{"compound": "MnFeAl2", "space_group": "Fm-3m", "method": "MACE-MPA-0 (machine-learned potential)", "mean atomic volume [A^3/atom]": 12}
{"compound": "γ-Nb4N3", "system": "Ir-for-Nb substitution (Ir_Nb) (5-fold site), site fraction 1/20", "method": "r2SCAN", "ΔE_sub [eV]": 3.4}
{"compound": "(11-20) KScO2 surface", "space_group": "P63/mmc", "system": "6.4 Å thick layer", "method": "HSE06", "surface energy σ [J m-2]": 0.9}
{"compound": "Hf2TaNb3C6", "space_group": "P-3m1", "system": "neutral C vacancy (V_C) (next to 3 Hf and 3 Nb), 48-atom supercell, elemental reference states", "method": "PET-OMAD-S (machine-learned potential)", "formation energy E_f [eV]": 0.9}
{"compound": "Ti2VSi3", "space_group": "Amm2", "system": "neutral Si-on-Ti antisite (site 1 of 2), 36-atom cell", "method": "BEEF-vdW", "electronic density of states near the Fermi level (within about 0.4 eV) [states/eV per atom]": 0.637}
{"compound": "(010) W2Mo2Co surface", "space_group": "Cm", "system": "4.7 Å thick layer", "method": "EAM (force field)", "surface energy σ [J m-2]": 2.6}
{"compound": "NiPdSi", "space_group": "P-62m", "method": "r2SCAN", "remark": "doubtful: the cell and its end members may not have kept one structure", "energy relative to the composition-weighted average of Pd2Si and Ni2Si in their P-62m forms [meV per atom]": 124.2}
{"compound": "Ag3Rh3Co6Al4", "space_group": "Cm", "method": "PBEsol+DMFT", "largest lasting magnetic moment of any d shell in the paramagnetic regime [μ_B]": 1.285, "maximum equal-time d-shell moment [μ_B]": 1.766, "quasiparticle mass renormalization": 2.938}
{"compound": "MgV2O5", "space_group": "Cmcm", "system": "Cd-for-vanadium substitution (Cd_V), doped with 25% cadmium", "method": "mBEEF", "remark": "doubtful: the moment doesn't fit the electron count, so bands are partly filled on this k-mesh", "total spin moment ms of the cell [μ_B]": 1.392, "highest spin moment of any atom [μ_B]": 0.756}
{"compound": "K2CuSb", "space_group": "Cmcm", "system": "Sn-for-Sb substitution (Sn_Sb), site fraction 1/8", "method": "PBEsol", "remark": "doubtful: the moment doesn't fit the electron count, so bands are partly filled on this k-mesh", "total spin moment ms of the cell [μ_B]": 0.503, "highest spin moment of any atom [μ_B]": 0.064}
{"compound": "(11-20) BaTlAs surface", "space_group": "P3m1", "system": "6.9 Å thick layer", "method": "optB88-vdW", "VBM depth below vacuum [eV]": 3.6}
{"compound": "MgAu5As", "space_group": "P4/mmm", "system": "neutral Mg vacancy (V_Mg), periodic cell with 28 atoms", "method": "HSE06", "electronic density of states near the Fermi level (within about 0.4 eV) [states/eV per atom]": 0.310}